DFT results

Calculations on valence-band holes in Ag1 Er1 S2 (space group I41md) with HSE06 yield a Seebeck coefficient at 300 K and a carrier concentration of 1e+18 cm⁻³ of 572 μV/K, a Seebeck coefficient at 300 K and a carrier concentration of 1e+19 cm⁻³ of 375 μV/K, a Seebeck coefficient at 300 K and a carrier concentration of 1e+20 cm⁻³ of 186 μV/K and a Seebeck coefficient at 300 K and a carrier concentration of 1e+21 cm⁻³ of 40 μV/K.
With HSE06 + spin-orbit coupling, we obtain for valence-band holes in Na(CH4ON2)Cl·H2O (space group C2) (remark: The holes are so heavy that they may hop rather than move in bands, which the calculation assumes) a Seebeck coefficient at 300 K and a carrier concentration of 1e+18 cm⁻³ of 736 μV/K, a Seebeck coefficient at 300 K and a carrier concentration of 1e+19 cm⁻³ of 538 μV/K, a Seebeck coefficient at 300 K and a carrier concentration of 1e+20 cm⁻³ of 340 μV/K and a Seebeck coefficient at 300 K and a carrier concentration of 1e+21 cm⁻³ of 152 μV/K.
With r2SCAN + spin-orbit coupling, we obtain for valence-band holes in Al1 Bi1 O3 (space group R3m) a Seebeck coefficient at 300 K and a carrier concentration of 1e+18 cm⁻³ of 548 μV/K, a Seebeck coefficient at 300 K and a carrier concentration of 1e+19 cm⁻³ of 352 μV/K, a Seebeck coefficient at 300 K and a carrier concentration of 1e+20 cm⁻³ of 170 μV/K and a Seebeck coefficient at 300 K and a carrier concentration of 1e+21 cm⁻³ of 71 μV/K.
With r2SCAN + spin-orbit coupling, we obtain for electrons in PtBe5 (space group F-43m) (remark: The undoped crystal's own electrons and holes change the coefficient by 10 μV/K or more up to 10¹⁹ per cm³ at 300 K, up to 10²⁰ at 600 K and up to 10²¹ at 900 K, and the second set's often at heavier doping and lower temperature too. Those values, of which some even have their sign reversed, hang on the gap, and on giving electrons and holes the same relaxation time. HSE06 gives these bands a gap of 0.31 eV) a Seebeck coefficient at 300 K and a carrier concentration of 1e+18 cm⁻³ of 46 μV/K, a Seebeck coefficient at 300 K and a carrier concentration of 1e+19 cm⁻³ of -156 μV/K, a Seebeck coefficient at 300 K and a carrier concentration of 1e+20 cm⁻³ of -184 μV/K and a Seebeck coefficient at 300 K and a carrier concentration of 1e+21 cm⁻³ of -78 μV/K.
With HSE06 + spin-orbit coupling, we obtain for negative charge carriers (e⁻) in Ga1 Si1 Te3 (space group P-31m) a Seebeck coefficient at 300 K and a carrier concentration of 1e+18 cm⁻³ of -472 μV/K, a Seebeck coefficient at 300 K and a carrier concentration of 1e+19 cm⁻³ of -276 μV/K, a Seebeck coefficient at 300 K and a carrier concentration of 1e+20 cm⁻³ of -111 μV/K and a Seebeck coefficient at 300 K and a carrier concentration of 1e+21 cm⁻³ of -28 μV/K.
Calculations on holes in BiGa2OF7 (space group Imm2) with r2SCAN + spin-orbit coupling yield a Seebeck coefficient at 300 K and a carrier concentration of 1e+18 cm⁻³ of 753 μV/K, a Seebeck coefficient at 300 K and a carrier concentration of 1e+19 cm⁻³ of 555 μV/K, a Seebeck coefficient at 300 K and a carrier concentration of 1e+20 cm⁻³ of 357 μV/K and a Seebeck coefficient at 300 K and a carrier concentration of 1e+21 cm⁻³ of 158 μV/K.
Calculations on valence-band holes in Mg1 O6 Pd1 Pt2 (space group Cmmm) with r2SCAN + spin-orbit coupling (remark: The undoped crystal's own electrons and holes change the coefficient by 10 μV/K or more up to 10¹⁹ per cm³ at 900 K, and the second set's often at heavier doping and lower temperature too. Those values hang on the gap, and on giving electrons and holes the same relaxation time. r2SCAN usually makes a gap too narrow. HSE06 gives these bands a gap of 2.18 eV) yield a Seebeck coefficient at 300 K and a carrier concentration of 1e+18 cm⁻³ of 668 μV/K, a Seebeck coefficient at 300 K and a carrier concentration of 1e+19 cm⁻³ of 470 μV/K, a Seebeck coefficient at 300 K and a carrier concentration of 1e+20 cm⁻³ of 276 μV/K and a Seebeck coefficient at 300 K and a carrier concentration of 1e+21 cm⁻³ of 92 μV/K.
Calculations on negative charge carriers (e⁻) in C8H16Au2N8Zn (space group C2/m) with HSE06 + spin-orbit coupling yield a Seebeck coefficient at 300 K and a carrier concentration of 1e+18 cm⁻³ of -555 μV/K, a Seebeck coefficient at 300 K and a carrier concentration of 1e+19 cm⁻³ of -358 μV/K, a Seebeck coefficient at 300 K and a carrier concentration of 1e+20 cm⁻³ of -174 μV/K and a Seebeck coefficient at 300 K and a carrier concentration of 1e+21 cm⁻³ of -16 μV/K.
With HSE06 + spin-orbit coupling, we obtain for holes in MgZnSn2As4 (space group I-4) a Seebeck coefficient at 300 K and a carrier concentration of 1e+18 cm⁻³ of 449 μV/K, a Seebeck coefficient at 300 K and a carrier concentration of 1e+19 cm⁻³ of 259 μV/K, a Seebeck coefficient at 300 K and a carrier concentration of 1e+20 cm⁻³ of 106 μV/K and a Seebeck coefficient at 300 K and a carrier concentration of 1e+21 cm⁻³ of 41 μV/K.
Calculations on electrons in Ag4Hg3Sn2Se9 (space group P1) with r2SCAN + spin-orbit coupling (remark: The undoped crystal's own electrons and holes change the coefficient by 10 μV/K or more up to 10¹⁸ per cm³ at 900 K, and the second set's often at heavier doping and lower temperature too. Those values hang on the gap, and on giving electrons and holes the same relaxation time. r2SCAN usually makes a gap too narrow. HSE06 gives these bands a gap of 0.95 eV) yield a Seebeck coefficient at 300 K and a carrier concentration of 1e+18 cm⁻³ of -253 μV/K, a Seebeck coefficient at 300 K and a carrier concentration of 1e+19 cm⁻³ of -96 μV/K and a Seebeck coefficient at 300 K and a carrier concentration of 1e+20 cm⁻³ of -29 μV/K.
Calculations on valence-band holes in La2O2Se (lanthanum oxyselenide) (space group P-3m1) with HSE06 + spin-orbit coupling yield a Seebeck coefficient at 300 K and a carrier concentration of 1e+18 cm⁻³ of 503 μV/K, a Seebeck coefficient at 300 K and a carrier concentration of 1e+19 cm⁻³ of 308 μV/K, a Seebeck coefficient at 300 K and a carrier concentration of 1e+20 cm⁻³ of 137 μV/K and a Seebeck coefficient at 300 K and a carrier concentration of 1e+21 cm⁻³ of 38 μV/K.
With HSE06 + spin-orbit coupling, we obtain for holes in Ca2MgSbN (space group P4/mmm) a Seebeck coefficient at 300 K and a carrier concentration of 1e+18 cm⁻³ of 95 μV/K, a Seebeck coefficient at 300 K and a carrier concentration of 1e+19 cm⁻³ of 157 μV/K and a Seebeck coefficient at 300 K and a carrier concentration of 1e+20 cm⁻³ of 46 μV/K.
Calculations on valence-band holes in Al2 Ca1 N6 Si2 Sr1 (space group P1) with r2SCAN + spin-orbit coupling yield a Seebeck coefficient at 300 K and a carrier concentration of 1e+18 cm⁻³ of 569 μV/K, a Seebeck coefficient at 300 K and a carrier concentration of 1e+19 cm⁻³ of 371 μV/K, a Seebeck coefficient at 300 K and a carrier concentration of 1e+20 cm⁻³ of 181 μV/K and a Seebeck coefficient at 300 K and a carrier concentration of 1e+21 cm⁻³ of 50 μV/K.
With HSE06 + spin-orbit coupling, we obtain for negative charge carriers (e⁻) in Au3 Cs1 Se2 (space group P-3m1) a Seebeck coefficient at 300 K and a carrier concentration of 1e+18 cm⁻³ of -508 μV/K, a Seebeck coefficient at 300 K and a carrier concentration of 1e+19 cm⁻³ of -313 μV/K, a Seebeck coefficient at 300 K and a carrier concentration of 1e+20 cm⁻³ of -139 μV/K and a Seebeck coefficient at 300 K and a carrier concentration of 1e+21 cm⁻³ of -49 μV/K.
With r2SCAN + spin-orbit coupling, we obtain for valence-band holes in Bi1 H1 O6 Se2 (space group Cc) a Seebeck coefficient at 300 K and a carrier concentration of 1e+18 cm⁻³ of 714 μV/K, a Seebeck coefficient at 300 K and a carrier concentration of 1e+19 cm⁻³ of 516 μV/K, a Seebeck coefficient at 300 K and a carrier concentration of 1e+20 cm⁻³ of 318 μV/K and a Seebeck coefficient at 300 K and a carrier concentration of 1e+21 cm⁻³ of 128 μV/K.
With HSE06 + spin-orbit coupling, we obtain for valence-band holes in CsCl-type ScIr a Seebeck coefficient at 300 K and a carrier concentration of 1e+18 cm⁻³ of 15 μV/K, a Seebeck coefficient at 300 K and a carrier concentration of 1e+19 cm⁻³ of 15 μV/K, a Seebeck coefficient at 300 K and a carrier concentration of 1e+20 cm⁻³ of 14 μV/K and a Seebeck coefficient at 300 K and a carrier concentration of 1e+21 cm⁻³ of 28 μV/K.
Calculations on negative charge carriers (e⁻) in PtSO4 (platinum(II) sulfate) (space group P42/m) with r2SCAN + spin-orbit coupling (remark: The electrons are so heavy that they may hop rather than move in bands, which the calculation assumes) yield a Seebeck coefficient at 300 K and a carrier concentration of 1e+18 cm⁻³ of -753 μV/K, a Seebeck coefficient at 300 K and a carrier concentration of 1e+19 cm⁻³ of -555 μV/K, a Seebeck coefficient at 300 K and a carrier concentration of 1e+20 cm⁻³ of -358 μV/K and a Seebeck coefficient at 300 K and a carrier concentration of 1e+21 cm⁻³ of -169 μV/K.
With r2SCAN + spin-orbit coupling, we obtain for negative charge carriers (e⁻) in Ag1 Se3 Sr1 Y1 (space group Cmcm) a Seebeck coefficient at 300 K and a carrier concentration of 1e+18 cm⁻³ of -470 μV/K, a Seebeck coefficient at 300 K and a carrier concentration of 1e+19 cm⁻³ of -276 μV/K, a Seebeck coefficient at 300 K and a carrier concentration of 1e+20 cm⁻³ of -111 μV/K and a Seebeck coefficient at 300 K and a carrier concentration of 1e+21 cm⁻³ of -33 μV/K.
Calculations on electrons in BaCa6V4O17 (space group R-3m) with r2SCAN + spin-orbit coupling (remark: The electrons are so heavy that they may hop rather than move in bands, which the calculation assumes) yield a Seebeck coefficient at 300 K and a carrier concentration of 1e+18 cm⁻³ of -822 μV/K, a Seebeck coefficient at 300 K and a carrier concentration of 1e+19 cm⁻³ of -624 μV/K, a Seebeck coefficient at 300 K and a carrier concentration of 1e+20 cm⁻³ of -425 μV/K and a Seebeck coefficient at 300 K and a carrier concentration of 1e+21 cm⁻³ of -224 μV/K.
With r2SCAN + spin-orbit coupling, we obtain for valence-band holes in Ag1 Al1 Mg2 Se4 (space group I-42m) a Seebeck coefficient at 300 K and a carrier concentration of 1e+18 cm⁻³ of 734 μV/K, a Seebeck coefficient at 300 K and a carrier concentration of 1e+19 cm⁻³ of 536 μV/K, a Seebeck coefficient at 300 K and a carrier concentration of 1e+20 cm⁻³ of 340 μV/K and a Seebeck coefficient at 300 K and a carrier concentration of 1e+21 cm⁻³ of 155 μV/K.
Calculations on negative charge carriers (e⁻) in orthorhombic barium carbonate (space group Pnma) with HSE06 + spin-orbit coupling yield a Seebeck coefficient at 300 K and a carrier concentration of 1e+18 cm⁻³ of -481 μV/K, a Seebeck coefficient at 300 K and a carrier concentration of 1e+19 cm⁻³ of -285 μV/K, a Seebeck coefficient at 300 K and a carrier concentration of 1e+20 cm⁻³ of -113 μV/K and a Seebeck coefficient at 300 K and a carrier concentration of 1e+21 cm⁻³ of -30 μV/K.
With HSE06 + spin-orbit coupling, we obtain for negative charge carriers (e⁻) in vacancy-ordered double perovskite cesium tellurium iodide a Seebeck coefficient at 300 K and a carrier concentration of 1e+18 cm⁻³ of -453 μV/K, a Seebeck coefficient at 300 K and a carrier concentration of 1e+19 cm⁻³ of -259 μV/K, a Seebeck coefficient at 300 K and a carrier concentration of 1e+20 cm⁻³ of -97 μV/K and a Seebeck coefficient at 300 K and a carrier concentration of 1e+21 cm⁻³ of -21 μV/K.
With HSE06 + spin-orbit coupling, we obtain for electrons in CsZn2HP2O8 (space group Cmce) a Seebeck coefficient at 300 K and a carrier concentration of 1e+18 cm⁻³ of -405 μV/K, a Seebeck coefficient at 300 K and a carrier concentration of 1e+19 cm⁻³ of -214 μV/K and a Seebeck coefficient at 300 K and a carrier concentration of 1e+20 cm⁻³ of -69 μV/K.
With r2SCAN + spin-orbit coupling, we obtain for valence-band holes in magnesium scandium sulfide thiospinel a Seebeck coefficient at 300 K and a carrier concentration of 1e+18 cm⁻³ of 570 μV/K, a Seebeck coefficient at 300 K and a carrier concentration of 1e+19 cm⁻³ of 374 μV/K, a Seebeck coefficient at 300 K and a carrier concentration of 1e+20 cm⁻³ of 193 μV/K and a Seebeck coefficient at 300 K and a carrier concentration of 1e+21 cm⁻³ of 75 μV/K.